Computed values

PtAgO₂ (space group P2/m) / PBEsol / bulk modulus B_0 143 GPa
LiCu3 (space group Pm-3m), on the lattice of AuCu3 / rev-vdW-DF2 / bulk modulus B_0 54 GPa